Calculated properties

BaAg2As2 (#139) / DFT (PBE) / DOS within ~0.4 eV of E_F: 0.353 states/eV per atom
ordered SnS0.75Se1.25 (#1), In on the Sn site (site 3 of 4), 1 in 8 / rev-vdW-DF2 (remark: doubtful: it relaxed to a cell whose proportions differ from the given one's by over 8%) / substitution energy E_sub: 0.41 eV
NiCuAl2 (#123), (110) surface plane, 6.2 Å film / DFT (PBEsol) / electron work function: 4.71 eV
ZnGeN2 (R3m), neutral Ge-on-Zn antisite, 28-atom cell / HSE06 hybrid DFT / calculated largest eigenvalue gap in the neighborhood of the Fermi level: 0.399 eV / calculated ε(lowest unoccupied) − ε(highest occupied): 0.168 eV / net spin magnetisation per cell: 0.000 μ_B / largest atomic spin magnetic moment: 0.000 μ_B [expt.: undoped ZnGeN2 (Pna21): band gap 3.2 eV]
LiMnAs (#129), neutral missing As atom, 24-atom cell, from the pure elements / RPBE (remark: not the ground state; doubtful: it includes the strain energy of another functional's geometry) / formation energy E_f: 2.37 eV
Ca2Si (dicalcium silicide) (#225), (111) surface plane, 12.4 Å film / DFT (PBEsol) / electron affinity: 2.20 eV
IrNiAs (#129), neutral Ir-on-As antisite defect, 24-atom cell / DFT (PBE) / DOS within ~0.4 eV of E_F: 0.704 states/eV per atom
MgCoF4 (#65), (010) surface plane, 13.2 Å film / DFT (PBEsol) / electron work function: 5.29 eV